Computed values

Q: What does DFT-r2SCAN give for an O atom (bonded to 1 Ga and 3 Zn; 3.94 Å from the defect) at interstitial H (charge -1; as H on metal; nearest metals Zn at 1.6 Å, Zn at 1.9 Å, Zn at 2.6 Å, Zn at 2.8 Å and Zn at 2.9 Å) in amorphous In-Ga-Zn-O (In:Ga:Zn = 1:1:4) (remark: such values missed their lab check; a learned potential made the glass; usually not the lowest form at this charge; includes a lasting rearrangement of the glass)?
A: The ¹⁷O QCC (C_Q) is 2.45 MHz and the EFG asymmetry parameter η is 0.80.

Task: estimate the r²SCAN+rVV10 result for the reaction Ru(EtCp)2 → C14H17Ru* + H* (by C-H scission; Ru(EtCp)2 = bis(ethylcyclopentadienyl)ruthenium) at a full inhibitor layer of butanal (bound by butanal → C4H7O* + ½ H2; 4.0 per nm²) on W(110) (clean surface) (1.48 nm² cell).
Answer: reacting C-H distance at the transition state 1.57 angstrom, reacting H-W distance at the transition state 1.81 angstrom and reacting C-W distance at the transition state 2.41 angstrom

Task: estimate the r²SCAN+rVV10 result for one Cr atom on free-standing monolayer 1T-PtSe2 with one Se vacancy in the upper face (remark: this method missed its lab check).
Answer: penetration transition-state energy vs. free atom -1.49 eV, ETS for penetration vs. bulk Cr 2.25 eV and ETS for penetration vs. adatom on the pristine sheet 0.19 eV

Q: What does rev-vdW-DF2 give for C2H5 on Si-terminated Mo3Si(110)?
A: The shortest C–Si bond length between adsorbate and surface is 1.93 angstrom, the d_C–H of the adsorbed species is 1.10 angstrom and the internal C-C bond length of the adsorbate is 1.53 angstrom.

Q: What does optB88-vdW//rev-vdW-DF2 give for the reaction N2H4* + F* → NH2NH* + HF* on N-terminated ε-TaN(10-11) (remark: the same calculation in rev-vdW-DF2 missed its lab check; a reactant or product has no intact minimum)?
A: The activation barrier with respect to the separately adsorbed reactants is 1.85 eV.

Q: What does ωB97X-D3(BJ) give for the bimolecular oxidative-addition reaction between RhCl(CO)2(g) and H2O(g) producing RhH(OH)Cl(CO)2(g)?
A: The Hirshfeld atomic charge q(Rh) in the product is 0.40 e.

Q: What does RPBE give for an ordered alloy with Ga substituting for 1 of 8 In atoms in InP [F-43m, #216] (neutral In7GaP8 cell of symmetry F-43m, in shear on (111) along [11-2], other stresses relaxed)?
A: The true shear stress at a shear strain of 1.4% is 0.35 GPa, the true shear stress at a shear strain of 3.5% is 0.86 GPa, the true shear stress at a shear strain of 7% is 1.62 GPa, the true shear stress at a shear strain of 10.5% is 2.28 GPa, the true shear stress at a shear strain of 14% is 2.83 GPa and the true shear stress at a shear strain of 17.5% is 3.30 GPa.

Q: What does r²SCAN+rVV10 give for wurtzite GaN with Ca on 12.5% of the cation sites and compensating vacancies on 4.17% of the N sites (stress-free, one quasi-random Ga42Ca6N46 cell, uniform polarization reversal through the layered hexagonal structure)?
A: The V‡ per cation site is 23.17 Å3, the lattice parameter ratio c/a of the transition-state structure is 1.390 and the calculated E_gap (at the transition state) is 0.51 eV.

Task: estimate the one-shot HSE06 on r²SCAN+rVV10 orbitals and geometries result for a free-standing ZrO2 slab (parent phase: monoclinic P21/c, orientation: (-111), cation layers: 5) (with 1 HF taken up on each face per 44 Å² cell) (remark: not checked against measurements; sensitive to the arrangement of H; the k-mesh can miss a band edge).
Answer: E_vac − E_CBM(bulk) averaged over both faces 2.17 eV

Q: What does scalar-relativistic CCSD(T) give for an isolated neutral Rh–La atom pair (lowest electronic state found, classical scattering by the repulsive part of the potential, by centre-of-mass energy) (remark: not checked against measurements; less sure, as one determinant describes the pair poorly)?
A: The diffusion cross-section Q⁽¹⁾ at E = 100 eV is 4.98 Å², the diffusion cross-section Q⁽¹⁾ at E = 300 eV is 3.42 Å² and the diffusion cross-section Q⁽¹⁾ at E = 1000 eV is 2.00 Å².

Q: What does DFT-r2SCAN give for interstitial hydrogen near the interface between amorphous HfO2 and the underlying amorphous InGa3Zn2O8 (0.6 Å into the amorphous InGa3Zn2O8 from interface 2, bonded to 1 O at charge +1, bonded to 1 Ga + 1 Hf at charge -1, Fermi level at the VBM of amorphous InGa3Zn2O8, against H2 molecules) (remark: one site in one model; not checked against measurements)?
A: The defect formation energy in charge state +1 is -2.07 eV, the defect formation energy in charge state 0 is 2.23 eV and the defect formation energy in charge state -1 is 2.60 eV.

Q: What does DFT-r2SCAN give for vacancy-compensated Ca-doped Pca2₁ Hf0.5Zr0.5O2, Ca on 3.12% of cation sites and vacancies on 1.56% of O sites (clamped to the polar phase's (001) plane at 0% biaxial strain, in its own lowest orientation, one quasi-random Zr16Hf15CaO63 cell) (remark: not checked against measurements)?
A: The relative energy with respect to the ferroelectric Pca2_1 film is 0.0 meV per formula unit.

Task: estimate the LAK + Boltzmann transport with a constant mean free path result for D019 ZrNi3 (r2SCAN structure) (remark: not checked against measurements).
Answer: orbital magnetoresistance with the field perpendicular to the current (three-axis average, field × mean free path = 100 T nm) 1.8 %, orbital magnetoresistance with the field perpendicular to the current (three-axis average, field × mean free path = 1000 T nm) 57 %, orbital Δρ/ρ (B ∥ I, three-axis average, Bℓ = 100 T nm) 0.60 % and orbital Δρ/ρ (B ∥ I, three-axis average, Bℓ = 1000 T nm) 13 %

Q: What does B3LYP-D4/C-PCM give for the third transition state in the aqueous cleavage of the Ti-N bond of Ti(OH)3-NHTi(OH)3 (a cluster model of the oxidised surface of a nitride of Ti) by Cl⁻ (3 further explicit waters, etchant at 1 mol/L, a path on which the metal first binds the new group; at this point: Ti-N breaks)?
A: The r(Ti–N_leaving) is 3.023 angstrom and the imaginary frequency magnitude is 102 cm-1.

Task: estimate the DFT-r2SCAN result for O-site C (C_O) in bixbyite In2O3 [Ia-3, #206] (charge +4) (remark: such values missed their lab check, which had only other elements; metastable, as the same atoms form a lower defect).
Answer: initial-state ΔBE(In 3d) vs. defect-free crystal (single atom at r = 2.0 Å from defect center) 1.90 eV, initial-state ΔBE(In 3d) vs. defect-free crystal (single atom at r = 2.4 Å from defect center) 1.89 eV, initial-state ΔBE(In 3d) vs. defect-free crystal (single atom at r = 2.5 Å from defect center) 1.67 eV, initial-state ΔBE(In 3d) vs. defect-free crystal (single atom at r = 3.5 Å from defect center) 1.48 eV, initial-state In 3d core-level binding energy shift relative to pristine bulk for an atom 3.6 Å from the defect center (3rd highest value among 3 inequivalent site types at that distance) 1.45 eV and In 3d BE shift vs. defect-free bulk in the initial-state approximation (single atom 3.6 Å from the defect centre, 2nd highest in value of 3 environments at this distance) 1.71 eV

Task: estimate the DD-PBE0 result for fluorine incorporated in place of oxygen in a low-density amorphous InGaZnO4 network (mass density 5.53 g/cm³) (at an O site originally bonded to In at 2.13 Å, In at 2.16 Å, In at 2.22 Å, In at 2.34 Å) (remark: a learned potential made the glass; not checked against measurements; one site in one model).
Answer: energy of the oxygen vacancy filling reaction with half a molecule of F2 (defect charge 0 unfilled and +1 filled, Fermi level at the conduction band minimum, negative if favoured) -3.67 eV and energy of the oxygen vacancy filling reaction with half a molecule of F2 (defect charge +2 unfilled and +1 filled, Fermi level at the conduction band minimum, negative if favoured) -5.83 eV